crystal & case & theory & remark & result \\
\hline
substrate-free Hf0.5Zr0.5O2 film with a thickness of 8 cation layers, cut parallel to the (011) plane of the polar Pca21 crystal & polar along c, Hf and Zr ordered in alternate layers, after adsorption of 4 H2O on each face of the 37 Å² cell & one-shot HSE06 on r2SCAN+rVV10 orbitals and geometries & this method missed its lab check; some molecules are loosely bound and turn easily; sensitive to the arrangement of H; the k-mesh can miss a band edge & bulk-based ionization potential (IP) of the positive polar face 5.67 eV; ionization energy (IE) from the bulk VBM at the face with negative polarization charge 7.55 eV \\
substrate-free HfO2 film with a thickness of 8 cation layers, cut parallel to the (001) plane of the polar Pca21 crystal & P along c, adsorption of 1 OH⁻ on the P+ surface and 1 H⁺ on the P− surface per 26 Å² & r2SCAN+rVV10 & not checked against measurements; sensitive to the arrangement of H; the k-mesh can miss a band edge & IE (positive polar face) 6.68 eV; ionization potential of the negatively polarized surface 6.39 eV; electron affinity (positive polarization face) 2.70 eV; electron affinity of the negative polar surface 2.41 eV; calculated band gap E_g (counting any surface states) 3.98 eV \\
isolated slab with 8 metal-atom layers built from bulk P42/nmc ZrO2 in the (112) orientation & hkl in the 3.6 × 3.6 × 5.2 Å cell setting, O → 2 Cl substitution at a coverage of 1 per 37 Å² on each surface & one-shot HSE06 on r2SCAN+rVV10 orbitals and geometries & not checked against measurements; it may have no barrier to the lower form; only metastable; the k-mesh can miss a band edge & two-surface average ionization energy (IE) 8.96 eV; depth of the conduction band minimum below the vacuum level, averaged over both faces 3.92 eV; calculated band gap E_g (counting any surface states) 5.04 eV \\